First-principles data

With transition-state theory on optB88-vdW//r2SCAN+rVV10, we obtain for pyrrole adsorbed on clean Cu(111) surface (simulation cell cross-section 0.88 nm²) (remark: not checked against measurements) an Arrhenius activation energy for molecular desorption (250 °C) of 0.60 eV, a log10 of the rate constant for non-dissociative desorption in s⁻¹ at 150 °C of 8.7, a log10 of the rate constant for non-dissociative desorption in s⁻¹ at 250 °C of 10.1, a log10 of the rate constant for non-dissociative desorption in s⁻¹ at 350 °C of 11.1 and a log10 of the rate constant for non-dissociative desorption in s⁻¹ at 450 °C of 11.7.

With transition-state theory on rev-vdW-DF2//r2SCAN+rVV10, we obtain for triisobutylaluminium adsorbed on clean W(110) surface (simulation cell cross-section 1.48 nm²) (remark: this method missed its lab check on desorption) an Arrhenius activation energy for molecular desorption (250 °C) of 2.66 eV, a log10 of the rate constant for non-dissociative desorption in s⁻¹ at 150 °C of -10.4, a log10 of the rate constant for non-dissociative desorption in s⁻¹ at 250 °C of -4.4, a log10 of the rate constant for non-dissociative desorption in s⁻¹ at 350 °C of -0.3 and a log10 of the rate constant for non-dissociative desorption in s⁻¹ at 450 °C of 2.6.

With transition-state theory on r2SCAN+rVV10, we obtain for (2,4-dimethylpentadienyl)(ethylcyclopentadienyl)ruthenium adsorbed on a full inhibitor layer of butanal (bound by butanal → C4H7O* + ½ H2; 3.8 per nm²), less one molecule per cell, on clean Ru(0001) surface (simulation cell cross-section 1.57 nm²) (remark: not checked against measurements; with estimated vibrations) an Arrhenius activation energy for molecular desorption (250 °C) of 0.64 eV, a log10 of the prefactor of molecular desorption in s⁻¹ at 250 °C of 18.9, a log10 of the rate constant for non-dissociative desorption in s⁻¹ at 150 °C of 11.2 and a log10 of the rate constant for non-dissociative desorption in s⁻¹ at 250 °C of 12.7.

Calculations on SiH4 adsorbed on dehydrated amorphous SiO2 with 1.4 free OH groups per nm² and strained, exposed Si atoms (simulation cell cross-section 1.45 nm²) with transition-state theory on optB88-vdW//r2SCAN+rVV10 (remark: not checked against measurements; one patch of a glass that a learned potential made; the slab has a lower form) yield an Arrhenius activation energy for molecular desorption (250 °C) of 0.32 eV, a log10 of the rate constant for non-dissociative desorption in s⁻¹ at 150 °C of 10.2, a log10 of the rate constant for non-dissociative desorption in s⁻¹ at 250 °C of 10.9, a log10 of the rate constant for non-dissociative desorption in s⁻¹ at 350 °C of 11.4 and a log10 of the rate constant for non-dissociative desorption in s⁻¹ at 450 °C of 11.7.

With transition-state theory on rev-vdW-DF2//r2SCAN+rVV10, we obtain for MoCl5 adsorbed on a full inhibitor layer of 3-hexyne (bound by hexyne + H* → C6H11*; 2.7 per nm²), less one molecule per cell, on a-TiO2 with a surface OH coverage of 4.1 per nm² (simulation cell cross-section 1.46 nm²) (remark: not checked against measurements; one patch of a glass that a learned potential made; with estimated vibrations) an Arrhenius activation energy for molecular desorption (400 °C) of 1.15 eV, a log10 of the rate constant for non-dissociative desorption in s⁻¹ at 250 °C of 5.9, a log10 of the rate constant for non-dissociative desorption in s⁻¹ at 400 °C of 8.4 and a log10 of the rate constant for non-dissociative desorption in s⁻¹ at 550 °C of 10.0.

Calculations on MoO2Cl2 adsorbed on a full inhibitor layer of ethanethiol (bound by EtSH + OH* → C2H5S* + H2O; 4.5 per nm²), less one molecule per cell, on a-Al2O3 with a surface OH coverage of 7.2 per nm² (simulation cell cross-section 1.11 nm²) with transition-state theory on HSE06-D3(BJ)//r2SCAN+rVV10 (remark: not checked against measurements; one patch of a glass that a learned potential made; the slab has a lower form; with estimated vibrations) yield an Arrhenius activation energy for molecular desorption (400 °C) of 1.28 eV, a log10 of the rate constant for non-dissociative desorption in s⁻¹ at 250 °C of 5.9, a log10 of the rate constant for non-dissociative desorption in s⁻¹ at 400 °C of 8.6 and a log10 of the rate constant for non-dissociative desorption in s⁻¹ at 550 °C of 10.4.

Calculations on tetrakis(tert-butoxo)hafnium adsorbed on a full inhibitor layer of acetylacetone (enol) (bound by Hacac + NH2* → C5H7O2* + NH3; 3.4 per nm²), less one molecule per cell, on amorphous Si3N4 surface with 4.3 NH2 nm⁻² and 4.3 NH nm⁻² (simulation cell cross-section 1.16 nm²) with transition-state theory on HSE06-D3(BJ)//r2SCAN+rVV10 (remark: not checked against measurements; crowded by its periodic images; one patch of a glass that a learned potential made; the slab has a lower form; with estimated vibrations) yield an Arrhenius activation energy for molecular desorption (250 °C) of 1.31 eV, a log10 of the rate constant for non-dissociative desorption in s⁻¹ at 150 °C of 8.3 and a log10 of the rate constant for non-dissociative desorption in s⁻¹ at 250 °C of 11.3.

With transition-state theory on ωB97M-V//r2SCAN+rVV10, we obtain for bis(cyclopentadienyl)dimethylhafnium adsorbed on a full inhibitor layer of acetic acid (bound by AcOH + OH* → C2H3O2* + H2O; 6.7 per nm²), less one molecule per cell, on a-HfO2 with a surface OH coverage of 6.7 per nm² (simulation cell cross-section 1.19 nm²) (remark: not checked against measurements; one patch of a glass that a learned potential made; with estimated vibrations) an Arrhenius activation energy for molecular desorption (250 °C) of 0.74 eV, a log10 of the rate constant for non-dissociative desorption in s⁻¹ at 150 °C of 8.9, a log10 of the rate constant for non-dissociative desorption in s⁻¹ at 250 °C of 10.6 and a log10 of the rate constant for non-dissociative desorption in s⁻¹ at 350 °C of 11.8.

With transition-state theory on optB88-vdW//r2SCAN+rVV10, we obtain for bis(ethylcyclopentadienyl)ruthenium adsorbed on a full inhibitor layer of bis(dimethylamino)dimethylsilane (bound by SiMe2(NMe2)2 → SiC6H17N2* + ½ H2; 0.7 per nm²) on bare Co(0001) (1.47 nm² cell) (remark: not checked against measurements; the inhibitors move aside, over an unknown barrier; with estimated vibrations) an Arrhenius activation energy for molecular desorption (250 °C) of 0.78 eV, a log10 of the rate constant for non-dissociative desorption in s⁻¹ at 150 °C of 8.9, a log10 of the rate constant for non-dissociative desorption in s⁻¹ at 250 °C of 10.7 and a log10 of the rate constant for non-dissociative desorption in s⁻¹ at 350 °C of 11.9.

Calculations on bis(ethylcyclopentadienyl)ruthenium adsorbed on a full inhibitor layer of butanethiol (bound by BuSH + OH* → C4H9S* + H2O; 5.2 per nm²) on amorphous InGaZnO4 with 6.9 OH per nm² (1.16 nm² cell) with transition-state theory on r2SCAN+rVV10 (remark: not checked against measurements; one patch of a glass that a learned potential made; the slab has a lower form; with estimated vibrations) yield an Arrhenius activation energy for molecular desorption (250 °C) of 0.58 eV, a log10 of the prefactor of molecular desorption in s⁻¹ at 250 °C of 18.2, a log10 of the rate constant for non-dissociative desorption in s⁻¹ at 150 °C of 11.3 and a log10 of the rate constant for non-dissociative desorption in s⁻¹ at 250 °C of 12.6.

With transition-state theory on r2SCAN+rVV10, we obtain for MoO2Cl2 adsorbed on hydroxylated ZrO2(-111) in the monoclinic phase, with 4.5 bridging OH/nm² (simulation cell cross-section 1.33 nm²) (remark: not checked against measurements; includes a rearrangement of the surface) an Arrhenius activation energy for molecular desorption (250 °C) of 2.58 eV, a log10 of the prefactor of molecular desorption in s⁻¹ at 250 °C of 18.0, a log10 of the rate constant for non-dissociative desorption in s⁻¹ at 150 °C of -12.7, a log10 of the rate constant for non-dissociative desorption in s⁻¹ at 250 °C of -6.8, a log10 of the rate constant for non-dissociative desorption in s⁻¹ at 350 °C of -2.9 and a log10 of the rate constant for non-dissociative desorption in s⁻¹ at 450 °C of 0.0.

Calculations on HfI4 adsorbed on amorphous WO3 with 4.1 OH per nm² (a model of tungsten's native oxide) (1.46 nm² cell) with transition-state theory on rev-vdW-DF2//r2SCAN+rVV10 (remark: not checked against measurements; one patch of a glass that a learned potential made) yield an Arrhenius activation energy for molecular desorption (250 °C) of 0.96 eV, a log10 of the rate constant for non-dissociative desorption in s⁻¹ at 150 °C of 6.3, a log10 of the rate constant for non-dissociative desorption in s⁻¹ at 250 °C of 8.5, a log10 of the rate constant for non-dissociative desorption in s⁻¹ at 350 °C of 10.0 and a log10 of the rate constant for non-dissociative desorption in s⁻¹ at 450 °C of 11.0.

With transition-state theory on r2SCAN+rVV10, we obtain for acetylacetone (enol) adsorbed on bare TiN(100) (1.16 nm² cell) (remark: not checked against measurements) an Arrhenius activation energy for molecular desorption (250 °C) of 2.12 eV, a log10 of the prefactor of molecular desorption in s⁻¹ at 250 °C of 19.9, a log10 of the rate constant for non-dissociative desorption in s⁻¹ at 150 °C of -5.4, a log10 of the rate constant for non-dissociative desorption in s⁻¹ at 250 °C of -0.6, a log10 of the rate constant for non-dissociative desorption in s⁻¹ at 350 °C of 2.7 and a log10 of the rate constant for non-dissociative desorption in s⁻¹ at 450 °C of 5.0.

Calculations on tricarbonyl(1,3-cyclohexadiene)ruthenium adsorbed on clean Mo(110) surface (simulation cell cross-section 1.12 nm²) with transition-state theory on rev-vdW-DF2//r2SCAN+rVV10 (remark: this method missed its lab check on desorption) yield an Arrhenius activation energy for molecular desorption (250 °C) of 5.12 eV, a log10 of the rate constant for non-dissociative desorption in s⁻¹ at 150 °C of -39.6, a log10 of the rate constant for non-dissociative desorption in s⁻¹ at 250 °C of -27.9, a log10 of the rate constant for non-dissociative desorption in s⁻¹ at 350 °C of -20.0 and a log10 of the rate constant for non-dissociative desorption in s⁻¹ at 450 °C of -14.3.

With transition-state theory on optB88-vdW//r2SCAN+rVV10, we obtain for tris(acetylacetonato)ruthenium adsorbed on a-MoO3 with 4.1 OH/nm² (Mo native oxide model) (simulation cell cross-section 1.46 nm²) (remark: not checked against measurements; an electron probably moves on adsorption; one patch of a glass that a learned potential made; the adsorbed molecule is an ion) an Arrhenius activation energy for molecular desorption (250 °C) of 1.89 eV, a log10 of the rate constant for non-dissociative desorption in s⁻¹ at 150 °C of -2.8, a log10 of the rate constant for non-dissociative desorption in s⁻¹ at 250 °C of 1.6, a log10 of the rate constant for non-dissociative desorption in s⁻¹ at 350 °C of 4.5 and a log10 of the rate constant for non-dissociative desorption in s⁻¹ at 450 °C of 6.6.

Calculations on bis(ethylcyclopentadienyl)ruthenium adsorbed on a full inhibitor layer of butanethiol (bound by BuSH + OH* → C4H9S* + H2O; 3.1 per nm²), less one molecule per cell, on a-Ta2O5 with a surface OH coverage of 4.7 per nm² (simulation cell cross-section 1.27 nm²) with transition-state theory on r2SCAN+rVV10 (remark: not checked against measurements; one patch of a glass that a learned potential made; the slab has a lower form; with estimated vibrations) yield an Arrhenius activation energy for molecular desorption (250 °C) of 1.26 eV, a log10 of the prefactor of molecular desorption in s⁻¹ at 250 °C of 18.2, a log10 of the rate constant for non-dissociative desorption in s⁻¹ at 150 °C of 3.2, a log10 of the rate constant for non-dissociative desorption in s⁻¹ at 250 °C of 6.1 and a log10 of the rate constant for non-dissociative desorption in s⁻¹ at 350 °C of 8.1.